DFT results

diffusion of the O vacancy along the (01-12) twin boundary in corundum Al2O3, q = +2
functional: DFT (r2SCAN)
remark: not checked against measurements; no finite-size charge correction
migration barrier along [21̄1̄0]: 1.23 eV
migration barrier along [011̄1̄]: 1.10 eV
lowest-direction migration energy relative to bulk: -0.78 eV

amorphous SiO₂ with 4.1 OH/nm², reaction O-H* + Ru(EtCp)2 → O-Ru(EtCp)* + EtCpH (Ru(EtCp)2 = bis(ethylcyclopentadienyl)ruthenium) at a full inhibitor layer of trimethoxy(propyl)silane (bound by Si(nPr)(OMe)3 + H* → SiC5H13O2* + CH4O; 2.8 per nm²), less one molecule per cell,, 1.45 nm² surface unit cell
functional: r2SCAN+rVV10
remark: one patch of a glass that a learned potential made; the slab has a lower form
net Bader charge of the reacting O atom at the TS: -1.45 e
net Bader charge of the reacting H atom at the TS: 0.43 e
net Bader charge of the reacting Ru atom at the TS: 0.81 e
net Bader charge of the reacting C atom at the TS: -0.19 e